With HSE06+BSE, we obtain for the magnesium zinc sulfide MgZn2S3 (P3m1) a refractive index at λ = 589 nm from the Bethe–Salpeter equation of 2.476.
With HSE06+BSE, we obtain for Al6BGaN8 (P-4m2) (+2% biaxial strain parallel to (001)) a refractive index at λ = 589 nm from the Bethe–Salpeter equation of 2.259.